First-principles data

| Compound | Case | Method | Remark | Result |
|---|---|---|---|---|
| bilayer of MoSSe (Se-Mo-S from the bottom) on MoSSe (S-Mo-Se from the bottom) midway between AbA BcB and AbA CaC stacking | anion sites in capitals, lowest plane first, at a biaxial strain of -2% | r²SCAN+rVV10 | not checked against measurements | relative stacking energy (AbA BcB set to zero) 11.98 meV per unit cell; spacing of the atomic planes bounding the van der Waals gap 3.441 Å |
| a bilayer of WSSe (Se-W-S from the bottom) on WSSe (S-W-Se from the bottom) with its upper layer shifted 5/12 of the cell's long diagonal from AbA AbA stacking | at +4% biaxial strain, sites lettered from the bottom, anions in capitals, AbA BcB is at 1/3 | r²SCAN+rVV10 | not checked against measurements | relative stacking energy (AbA BcB set to zero) 8.66 meV per unit cell; spacing of the atomic planes bounding the van der Waals gap 3.331 Å; electrostatic potential offset between vacuum plateaus (top minus bottom) -31.6 mV |